We ran PET-OMat-S (machine-learned potential) on Zn2STe (P3m1) (+2.4% biaxial strain in the (11-20) plane) and found that its lowest zone-center optical phonon frequency (negative if imaginary) is 27.94 1/cm.